Simulation summary

At the DFT (PBEsol) level, CsAgAlF6 in C2 (on the lattice of RbAgAlF6) shows a lowest optical phonon at the zone centre (negative if imaginary) of -31.61 cm⁻¹.

According to hybrid DFT (HSE06), Ag₂SiSe₃ in P2₁/c (under uniaxial strain of -3.6% in the [010] direction, other dimensions fixed) has a lowest optical phonon at the zone centre (negative if imaginary) of 19.28 cm⁻¹.